Simulation summary

Task: estimate the DFT-PBEsol result for Y4Hf2As5P in Cm.
Answer: energy of formation -1.43 eV/atom

Q: What does DFT-r2SCAN give for rhombohedral Ir₄Sb₄TeS₃ in #146?
A: The hole mass (harmonic mean over directions) is 0.453 m_e and the energy of mixing from IrSbTe and IrSbS in the P213 structure is 53.09 meV/atom.

Q: What does PET-OMAD-S (machine-learned potential) give for monoclinic Zr₂PdSe₆ in #12 (remark: without LO-TO splitting)?
A: The top optical phonon is 271 cm-1.

Task: estimate the DFT-PBEsol result for a Pb-on-Ag substitution (Pb_Ag) in tetragonal KAgSe in #129 (1 out of 8).
Answer: substitution energy 1.09 eV

Q: What does r2SCAN+D3(BJ)-ATM+SOC give for a neutral Ca vacancy (V_Ca) (16-fold site) in rhombohedral Ca₃Ag₂Al₇ in #166 (supercell size: 48 atoms)?
A: The density of states within about 0.4 eV of the Fermi level is 0.374 states/eV per atom.

Task: estimate the DFT-HSE06 result for a neutral Hf vacancy (V_Hf) (12-fold site) in monoclinic Hf₆FeNi in #12 (relative to the pure elements, supercell of 32 atoms) (remark: doubtful: it includes the strain energy of another functional's geometry).
Answer: defect formation energy 2.57 eV

Task: estimate the AM05 result for a neutral In vacancy (V_In) (site 1 of 3) in rhombohedral ordered Sc₀.₄In₀.₆N in #160 (supercell size: 30 atoms) (remark: doubtful).
Answer: calculated widest gap near the Fermi level 0.339 eV

Task: estimate the HSEsol result for the (11-20) face of trigonal ordered K₁.₅Na₁.₅Bi in #156 (11.3 Å thick film).
Answer: calculated smallest direct gap 0.594 eV